First-principles data

Formula; Symmetry; Functional; Bulk modulus B0 [GPa]
TaNiCu; P-6m2; EAM (force field); 146
CaLaZn4; Imm2; PBEsol; 55